Simulation summary

a cluster of 6 Ag atoms on a WSe₂ monolayer (most stable cluster geometry obtained, surface reaction not included) was studied in r²SCAN+rVV10 (remark: this method missed its lab check; the program warned about an electronic state), where its energy to detach one atom as an isolated adatom equals 2.10 eV.